With r2SCAN+U, we obtain for nickel orthoarsenate (Ni3(AsO4)2) (P-1, #2) a distance to the next valence band of its spin of 0.17 eV.
Calculations on Co3ZnO7 (R-3, #148) with r2SCAN+U yield a distance to the next valence band of its spin of 0.03 eV.
Calculations on IrMnBaO6 (P312, #149) with r2SCAN+U yield a distance to the next valence band of its spin of 0.39 eV.
With r2SCAN+U+rVV10, we obtain for Fe2LiKCl8 (C2/m, #12) a distance to the next valence band of its spin of 0.02 eV.
With r2SCAN+U, we obtain for FeBrO2 (P2/c, #13) a distance to the next valence band of its spin of 0.45 eV.
With r²SCAN, we obtain for PaFePb2O8 (Cmmm, #65) a distance to the next valence band of its spin of 0.16 eV.
Calculations on MnCoNiF6 (P4_2nm, #102) with r2SCAN+U yield a distance to the next valence band of its spin of 0.01 eV.
Calculations on Mg30ZnCoO32 (P4/mmm) with r2SCAN+U yield a distance to the next valence band of its spin of 0.00 eV and a distance to the valence top of the other spin of 0.02 eV.
Calculations on SnMnF6 (R-3, #148) with r2SCAN+U yield a distance to the next valence band of its spin of 0.14 eV.
Calculations on PdFe2Na3O6 (C2/m, #12) with r2SCAN+U yield a distance to the next valence band of its spin of 0.58 eV.
With r2SCAN+rVV10, we obtain for NpTlCsSe3 (P2_1/m, #11) a distance to the next valence band of its spin of 0.08 eV.
Calculations on MnHgBr3 (C2/m, #12) with r2SCAN+U+rVV10 yield a distance to the next valence band of its spin of 0.03 eV.
Calculations on OsAlPbO6 (P312, #149) with r²SCAN yield a distance to the next valence band of its spin of 0.45 eV.
With r2SCAN+rVV10, we obtain for Cs2CoRhS4 (Fddd) a distance to the next valence band of its spin of 0.00 eV.
With r2SCAN+U, we obtain for SnMnCaO4 (Imma, #74) a distance to the next valence band of its spin of 0.00 eV.
Calculations on KMoTeO6 (P-31c) with r²SCAN yield a distance to the next valence band of its spin of 0.00 eV.
With r2SCAN+U, we obtain for SnV2WO8 (Cmmm) a distance to the next valence band of its spin of 0.13 eV.
Calculations on UHIBr (R3m, #160) with r2SCAN+rVV10 yield a distance to the next valence band of its spin of 0.00 eV.
With r2SCAN+U, we obtain for UKCsF6 (P312, #149) a distance to the next valence band of its spin of 0.32 eV.
Calculations on CoKRbO3 (P2_1/m, #11) with r2SCAN+U yield a distance to the next valence band of its spin of 0.27 eV.
With r2SCAN+U, we obtain for NiCu2F9 (C2, #5) a distance to the next valence band of its spin of 0.00 eV.
Calculations on NaLiOsCl6 (P-31c) with r²SCAN yield a distance to the next valence band of its spin of 0.00 eV.
Calculations on Ba2OsO6H (Cm, #8) with r²SCAN yield a distance to the next valence band of its spin of 1.57 eV.
With r2SCAN+U, we obtain for TlFeCrF6 (Cc) a distance to the next valence band of its spin of 0.00 eV and a distance to the valence top of the other spin of 1.24 eV.